First-principles data

DFT (r2SCAN) predicts that Po (No. 166) (remark: doubtful) has a bulk modulus B of 49 GPa.
DFT-PBEsol predicts that Ta2Al (No. 139) has a bulk modulus B of 173 GPa.
optB88-vdW predicts that B2 InY (Pm-3m) has a bulk modulus B of 60 GPa.
DFT-PBEsol gives CaNiO (No. 131) (in the CaNiN lattice) a bulk modulus B of 107 GPa.
PET-OMAD-S (machine-learned potential) gives CaMgPd2Si2 (No. 164) a bulk modulus B of 86 GPa.
PET-OMAD-S (machine-learned potential) gives Pb2HgSnTe4 (No. 160) a bulk modulus B of 42 GPa.
DFT-PBEsol gives Rb2MgMnF6 (No. 225) (magnetic ordering: ferromagnetic) a bulk modulus B of 72 GPa.
PET-MAD-S 1.6 (machine-learned potential) predicts that Li2Sn2Se3 (No. 12) has a bulk modulus B of 23 GPa.
PET-OMat-S (machine-learned potential) gives Y2Co2In (No. 71) a bulk modulus B of 85 GPa.
vdW-DF3-opt2 gives Rb2GeBr2I2 (I4/mmm) a bulk modulus B of 18 GPa.
hybrid DFT (HSE06) gives Pt3AgCu2Al2 (No. 47) a bulk modulus B of 178 GPa.
DFT-PBEsol gives KTlBr2 (No. 166) (in the KTlI2 lattice) a bulk modulus B of 6 GPa.